The band of the O-H stretch of hydrogen-bonded OH bonded to two Hf (one mode per cell) at the reacting site after the step O-H* + O-HfCl3* → (O)2HfCl2* + HCl (earlier: HfCl4 binds at O-H and loses Cl as HCl) on hydroxyl-terminated monoclinic HfO₂(-111) with 2.3 terminal and 2.3 bridged OH per nm² (1.3 nm² supercell) was studied in DFT (PBEsol) (remark: the product may have lower forms), where its avg. bond length (stretching bonds) equals 1.030 Å.
C1 (CaF2-type) NiSi₂ with C substituted on Si sites at the Σ11 (113)[1-10] symmetric tilt grain boundary (solute coverage of one atom per 0.72 nm²) was studied in DFT (PBEsol) (remark: not checked against measurements), where its Rice-Wang strengthening energy per solute atom (positive = strengthening, negative = embrittling), solute left at its as-cleaved site equals 0.90 eV.